{"compound": "Ga2O3 (amorphous)", "system": "Ga atom (bonded to 4 O; 3.23 Å from the defect) at an O vacancy holding two H (charge +2; as one H on metal and a hydroxyl; the missing O was bonded to 3 Ga; nearest metals Ga at 1.8 Å, Ga at 1.9 Å, Ga at 2.4 Å, Ga at 3.1 Å and Ga at 3.5 Å)", "method": "HSE06 on r2SCAN geometries", "remark": "such values missed their lab check; a learned potential made the glass", "C_Q (e²qQ/h) of ⁷¹Ga [MHz]": 14.8}
{"compound": "non-crystalline In–Ga–Zn oxide with [In]:[Ga]:[Zn] = 2:2:1", "system": "Ga atom (bonded to 4 O; 3.27 Å from the defect) at interstitial H (charge -1; as H on metal; nearest metals In at 1.7 Å, Ga at 2.5 Å, Ga at 2.6 Å, Ga at 3.3 Å and Ga at 3.3 Å)", "method": "LAK on r2SCAN geometries", "remark": "such values missed their lab check; a learned potential made the glass; the structure isn't a minimum in HSE06; usually not the lowest form at this charge", "C_Q (e²qQ/h) of ⁷¹Ga [MHz]": 12.6}
{"compound": "amorphous In-Ga-Zn oxide (In:Ga:Zn = 1:2:1)", "system": "Ga atom (bonded to 4 O at 1.82 to 1.94 Å), defect-free, quenched sample 1", "method": "r²SCAN", "remark": "such values missed their lab check; a learned potential made the glass; the sign means little, as η is near 1", "C_Q (e²qQ/h) of ⁷¹Ga [MHz]": 22.8, "EFG asymmetry parameter η": 0.95}
{"compound": "amorphous In-Ga-O with In:Ga = 1:1", "system": "Ga atom (bonded to 4 O; to 5 O without the defect; 2.35 Å from the defect) at interstitial H (charge +1; as a hydroxyl; nearest metals Ga at 2.3 Å, Ga at 2.3 Å, Ga at 2.5 Å, Ga at 2.9 Å and In at 3.2 Å)", "method": "LAK on r2SCAN geometries", "remark": "such values missed their lab check; a learned potential made the glass", "C_Q (e²qQ/h) of ⁷¹Ga [MHz]": -13.6}
{"compound": "non-crystalline In–Ga–Zn oxide with [In]:[Ga]:[Zn] = 1:3:6", "system": "Ga atom (bonded to 4 O; 2.58 Å from the defect) at interstitial H (charge +1; as a hydroxyl; nearest metals Zn at 2.2 Å, Zn at 2.4 Å, Zn at 2.4 Å, Ga at 2.6 Å and Zn at 2.8 Å)", "method": "r²SCAN", "remark": "such values missed their lab check; a learned potential made the glass; includes a lasting rearrangement of the glass", "C_Q (e²qQ/h) of ⁷¹Ga [MHz]": -15.8, "EFG asymmetry parameter η": 0.79}
{"compound": "amorphous In-Ga-O with In:Ga = 1:5", "system": "Ga atom (bonded to 4 O at 1.81 to 1.89 Å) (the lower in coupling of 2 such), defect-free quenched configuration #2", "method": "r2SCAN with semicore states", "remark": "such values missed their lab check; a learned potential made the glass", "C_Q (e²qQ/h) of ⁷¹Ga [MHz]": -16.9}
{"compound": "non-crystalline In–Ga–Zn oxide with [In]:[Ga]:[Zn] = 1:1:2", "system": "Ga atom (bonded to 5 O at 1.89 to 2.08 Å), defect-free quenched configuration #2", "method": "LAK on r2SCAN geometries", "remark": "such values missed their lab check; a learned potential made the glass", "C_Q (e²qQ/h) of ⁷¹Ga [MHz]": -11.3}
{"compound": "InGaZnO4 (amorphous)", "system": "Ga atom (bonded to 4 O; 3.40 Å from the defect) at interstitial H (charge -1; as a hydroxyl; nearest metals Zn at 2.3 Å, Zn at 2.5 Å, Zn at 2.6 Å, In at 2.7 Å and Ga at 3.3 Å)", "method": "r²SCAN", "remark": "such values missed their lab check; a learned potential made the glass; it may ionize in a larger cell; metals trap two of the electrons, and in HSE06 such forms are almost never as stable as charge +1", "C_Q (e²qQ/h) of ⁷¹Ga [MHz]": 15.8, "EFG asymmetry parameter η": 0.58}
{"compound": "non-crystalline In–Ga–Zn oxide with [In]:[Ga]:[Zn] = 3:1:2", "system": "Ga atom (bonded to 4 O at 1.82 to 1.87 Å) (the lower in coupling of 2 such), defect-free quenched configuration #5", "method": "r²SCAN", "remark": "such values missed their lab check; a learned potential made the glass", "C_Q (e²qQ/h) of ⁷¹Ga [MHz]": -9.4, "EFG asymmetry parameter η": 0.45}
{"compound": "non-crystalline In–Ga–Zn oxide with [In]:[Ga]:[Zn] = 1:3:2", "system": "Ga atom (bonded to 4 O; to 5 O without the defect; 2.34 Å from the defect) at interstitial H (charge -1; as a hydroxyl; nearest metals Ga at 2.3 Å, Zn at 2.6 Å, Ga at 2.7 Å, Zn at 2.9 Å and Zn at 3.3 Å)", "method": "r²SCAN", "remark": "such values missed their lab check; a learned potential made the glass; metals trap two of the electrons, and in HSE06 such forms are almost never as stable as charge +1", "C_Q (e²qQ/h) of ⁷¹Ga [MHz]": 27.9, "EFG asymmetry parameter η": 0.60}
{"compound": "amorphous Ga-Zn oxide (Ga:Zn = 1:2)", "system": "Ga atom (bonded to 4 O; to 5 O without the defect; 2.36 Å from the defect) at an O vacancy (charge +2; the missing O was bonded to 2 Ga and 2 Zn; nearest metals Zn at 1.6 Å, Zn at 2.1 Å, Ga at 2.4 Å, Ga at 2.9 Å and Zn at 3.1 Å)", "method": "r²SCAN", "remark": "such values missed their lab check; a learned potential made the glass; includes a lasting rearrangement of the glass", "C_Q (e²qQ/h) of ⁷¹Ga [MHz]": 12.6, "EFG asymmetry parameter η": 0.78}
{"compound": "non-crystalline In–Ga–Zn oxide with [In]:[Ga]:[Zn] = 10:1:1", "system": "Ga atom (bonded to 5 O; 3.23 Å from the defect) at interstitial H (charge -1; as H on metal; nearest metals In at 1.8 Å, In at 2.0 Å, Ga at 3.2 Å, In at 3.3 Å and Zn at 3.5 Å)", "method": "r²SCAN", "remark": "such values missed their lab check; a learned potential made the glass; usually not the lowest form at this charge", "C_Q (e²qQ/h) of ⁷¹Ga [MHz]": -20.9, "EFG asymmetry parameter η": 0.81}
{"compound": "amorphous Ga-Zn oxide (Ga:Zn = 1:1)", "system": "Ga atom (bonded to 4 O at 1.81 to 1.95 Å), defect-free, quenched sample 2", "method": "r2SCAN with semicore states", "remark": "such values missed their lab check; a learned potential made the glass; the sign means little, as η is near 1", "C_Q (e²qQ/h) of ⁷¹Ga [MHz]": -17.5}
{"compound": "non-crystalline In–Ga–Zn oxide with [In]:[Ga]:[Zn] = 3:1:1", "system": "Ga atom (bonded to 4 O; 3.96 Å from the defect) at interstitial H (charge -1; as H on metal; nearest metals In at 1.7 Å, In at 2.1 Å, In at 3.1 Å, In at 3.5 Å and Ga at 4.0 Å)", "method": "r²SCAN", "remark": "such values missed their lab check; a learned potential made the glass; usually not the lowest form at this charge; includes a lasting rearrangement of the glass; the sign means little, as η is near 1", "C_Q (e²qQ/h) of ⁷¹Ga [MHz]": 15.0, "EFG asymmetry parameter η": 0.94}
{"compound": "non-crystalline In–Ga–Zn oxide with [In]:[Ga]:[Zn] = 4:1:1", "system": "Ga atom (bonded to 4 O; to 5 O without the defect; 2.85 Å from the defect) at interstitial H (charge +1; as a hydroxyl; nearest metals Ga at 2.4 Å, In at 2.7 Å, In at 2.7 Å, Ga at 2.9 Å and Ga at 3.1 Å)", "method": "LAK on r2SCAN geometries", "remark": "such values missed their lab check; a learned potential made the glass", "C_Q (e²qQ/h) of ⁷¹Ga [MHz]": 18.3}
{"compound": "non-crystalline In–Ga–Zn oxide with [In]:[Ga]:[Zn] = 1:1:4", "system": "Ga atom (bonded to 4 O; 3.08 Å from the defect) at an O vacancy (charge +2; the missing O was bonded to 1 Ga and 3 Zn; nearest metals Zn at 2.2 Å, Zn at 2.4 Å, Ga at 2.4 Å, Zn at 2.6 Å and Ga at 3.1 Å)", "method": "LAK on r2SCAN geometries", "remark": "such values missed their lab check; a learned potential made the glass", "C_Q (e²qQ/h) of ⁷¹Ga [MHz]": 31.5}
{"compound": "non-crystalline In–Ga–Zn oxide with [In]:[Ga]:[Zn] = 4:2:3", "system": "Ga atom (bonded to 5 O; 3.96 Å from the defect) at an O vacancy (charge +2; the missing O was bonded to 4 In; nearest metals In at 2.3 Å, In at 2.3 Å, In at 2.6 Å, In at 2.6 Å and In at 3.3 Å)", "method": "LAK on r2SCAN geometries", "remark": "such values missed their lab check; a learned potential made the glass", "C_Q (e²qQ/h) of ⁷¹Ga [MHz]": 13.7}
{"compound": "amorphous In-Ga oxide (In:Ga = 1:2)", "system": "Ga atom (bonded to 4 O; to 5 O without the defect; 2.31 Å from the defect) at an O vacancy holding two H (charge 0; as two H on metals; the missing O was bonded to 4 Ga; nearest metals Ga at 1.6 Å, Ga at 2.1 Å, Ga at 2.3 Å, Ga at 2.3 Å and Ga at 3.2 Å)", "method": "HSE06 on r2SCAN geometries", "remark": "such values missed their lab check; a learned potential made the glass", "C_Q (e²qQ/h) of ⁷¹Ga [MHz]": 17.8}